First-principles data

C14H4S12 (P-1), biaxially strained by -3% in the (001) plane by r2SCAN meta-GGA -> electron effective mass 2.42 m_e
C4H9PO4Te (Pc) by HSE06+D3 -> calculated band gap 4.2 eV